crystal; symmetry; case; theory; remark; result
ZrTe2; R-3m; uniaxial strain ε = -2.4% along [11-20]; vdW-DF3-opt2; -; "density of electronic states g(E) within roughly 0.2 eV on either side of the Fermi level 0.330 states/eV per atom; Fermi velocity averaged over the Fermi surface 5.397 10⁵ m/s; strain energy 3.476 meV/atom; uniaxial stress (tension positive) -1.613 GPa"
La3In2; Immm; ε_biax = -3.6% in the (010) plane, all other strains zero; BLYP; doubtful: it relaxed to a cell whose proportions differ from the given one's by over 8%; "density of electronic states g(E) within roughly 0.2 eV on either side of the Fermi level 1.118 states/eV per atom; strain energy 25.28 meV/atom; mean in-plane stress (negative in compression) -3.474 GPa"
Sr2Ag3In; Cm; -; DFT-PBEsol; -; "density of electronic states g(E) within roughly 0.2 eV on either side of the Fermi level 0.594 states/eV per atom; G_VRH 16.38 GPa; E_VRH 44.08 GPa; unscreened plasma energy averaged over polarisation directions 3.496 eV; product of resistivity and electron mean free path, averaged over directions 19.51 10⁻¹⁶ Ω m²; Poisson's ratio (Hill) 0.345"
HfSnS2Te2; P3m1; -; DFT (LDA); -; density of electronic states g(E) within roughly 0.2 eV on either side of the Fermi level 0.226 states/eV per atom
Si2GeSn; P3m1; -; AM05; doubtful: the average over energy may be far from the value at the Fermi level itself, and can even change the other way; density of electronic states g(E) within roughly 0.2 eV on either side of the Fermi level 0.121 states/eV per atom
NiAs-type AlAs; -; -2.4% biaxial strain parallel to (0001); SCAN; -; "density of electronic states g(E) within roughly 0.2 eV on either side of the Fermi level 0.196 states/eV per atom; Fermi velocity averaged over the Fermi surface 6.377 10⁵ m/s; mean in-plane stress (negative in compression) -4.347 GPa"
TaNbCu3In3; P4mm; -; DFT-HSE06; -; density of electronic states g(E) within roughly 0.2 eV on either side of the Fermi level 0.375 states/eV per atom
Ca2AgGa; P4/mmm; -; HSEsol; -; density of electronic states g(E) within roughly 0.2 eV on either side of the Fermi level 0.491 states/eV per atom